First-principles data

Formula  Space group  Case  Method  Result
Al2Np  Fd-3m  -  DFT (r2SCAN)  enthalpy of formation -0.39 eV per atom
TiSiC2  P63mc  -0.75% strain applied along the [11-20] axis  DFT-PBEsol  computed minimum vertical band gap 1.158 eV
Li8Ge  I4/mmm  -  mBEEF  DOS within ~0.2 eV of EF 0.303 states/eV per atom
GaAlIn2P2As2  P1  -  DFT (r2SCAN)  enthalpy of formation -0.45 eV per atom